formula  symmetry  system  theory  result  experiment
Pt₂IrTi  P4/nmm, #129  -  r²SCAN  ρ_calc 17.58 g/cc; decomposition energy (negative if stable) 132 meV per atom; energy of cohesion 6.54 eV per atom; density of states at the Fermi level 0.97 per eV per atom  -
RhCsP  P4/nmm, #129  -  PET-MAD, harmonic, on a structure that the potential relaxed and DFT didn't  lowest zone-center optical phonon frequency (MLIP, imaginary shown as negative) 41 cm⁻¹; ML-potential frequency of the top Gamma-point phonon excluding the LO shift 376 cm⁻¹; MLIP-predicted frequency of the softest cell-doubling mode (negative for an unstable mode) -10 cm⁻¹; MLIP minimum phonon frequency ω_min (negative if imaginary, otherwise 0) -10 cm⁻¹; upper limit of the phonon spectrum predicted by an ML potential 376 cm⁻¹  -
YPt2Si2  P4/nmm  interstitial H  r²SCAN  E_bind (single H interstitial) -0.55 eV; effective volume of one added hydrogen atom 2.2 Å^3; change in total cell magnetisation on addition of one hydrogen atom 0.00 Bohr magnetons  -
Rh2FeSn  Fm-3m  -  r²SCAN  highest magnetic moment on any atom 3.37 Bohr magnetons; saturation magnetic polarisation Js 0.00 T; magnitude of the spin polarization at the Fermi level 0.0 %; E(lowest non-FM order) − E(FM) -13 meV per magnetic atom  Rh2FeSn (tetragonally distorted Heusler, I4/mmm): saturation moment per atom = 0.925 μB (4.2 K)
HfCo2Ge2  I4/mmm  -  r²SCAN  E_f -0.33 eV per atom  -
Fe₂Pr₅B₆  R-3m, #166  -  r²SCAN  E_f -0.33 eV per atom  -
Ta-doped (10^20.5 cm⁻³) WS₂ alloyed with 25% MoS₂ and grown at 1100 °C with an anion share of 0.92  -  -  VASP (PBEsol with hybrid band edges)  log₁₀ of the free-hole density nh in cm⁻³ 19.76; acceptor level above the valence band maximum 0.200 eV; chemical potential excess over saturation -0.0241 eV  -
thallium monotelluride(100) slab  Fm-3m, #225  -  GGA-PBE  surface energy 0.14 J/m^2  -